Simulation summary

According to HSEsol, the (1 0 0) tetragonal InNi<sub>2</sub>Pu<sub>2</sub> surface in P4/mbm (10.6 Å thick film) (remark: not the ground state) has a magnetization M of 2.10 μB/atom.

At the DFT (r2SCAN) level, the (1 1 0) tetragonal Ni<sub>3</sub>Co surface in P4/mmm (3.5 Å thick film) shows a magnetization M of 1.03 μB/atom.